Calculated properties

Hf$_{2}$Si deposited on Si(110), with segregated As; r2SCAN; specific interfacial energy: 0.91 J/m2
IrGa on 4H-SiC(0001); r2SCAN; specific interfacial energy: 1.00 J/m2